In2Ga3Sb5 in Imm2 | DFT (r2SCAN) (remark: without LO-TO splitting) | ω_max(Γ): 215 1/cm
Hg2Zn3S2Se3 in R3m | PET-OMAD-S (machine-learned potential) | Voigt–Reuss–Hill shear modulus: 21.41 GPa | polycrystalline Young's modulus (Hill): 57.41 GPa | elastic constant C11: 89.63 GPa | elastic constant C12: 42.00 GPa | elastic constant C13: 42.01 GPa | elastic constant C33: 111.6 GPa
MgCdHgTe3 in Cm | DFT (PBEsol) | B_0: 40 GPa
Y2RuNiZn in Imm2, -1% biaxial strain in the (001) plane | DFT (r2SCAN) | N(E) within ~0.2 eV of E_F: 0.594 states/eV per atom | elastic strain energy: 1.676 meV per atom | average of the two in-plane principal stresses (tension taken as positive): -1.557 GPa
SrTiPt2In in I-4m2 | hybrid DFT (HSE06) | frequency of the lowest Γ-point optical mode (negative values denote imaginary frequencies): 66.84 1/cm
Ca2ZnO2Br2 in C2/m | r2SCAN+D3(BJ)-ATM (remark: doubtful) | reciprocal of the direction-averaged inverse hole effective mass: 1.359 mₑ
magnesium carbodiimide in I-42d | DFT (r2SCAN) | ρ: 1.936 g/cc | avg. NN distance r_NN: 1.427 angstrom | a-axis lattice constant: 8.897 angstrom | length of lattice vector c: 5.576 angstrom | ⟨d⟩ from the Mg site to its 4 NNs: 2.059 angstrom
Bi6S2Se2Te5 in C2/m | rVV10 | computed E_g^dir: 0.375 eV